| formula | system | functional | Hf–O_phenolic distance [Å] | Hf–N(ring) bond length [Å] | bond length R(Hf–OH) [Å] | minimum Hf–O(H2O) bond distance [Å] | Hf–H2O bond length (max) [Å] |
|---|---|---|---|---|---|---|---|
| aqueous [Hf(C9H6NO)(OH)(H2O)5]²⁺ | dodecahedral, singlet, ligand bound by 1 phenolic O and 1 ring N; ligand, in any protonation state: 8-hydroxyquinolinate | B3LYP-D4/C-PCM with no outer waters | 2.075 | 2.377 | 2.002 | 2.253 | 2.369 |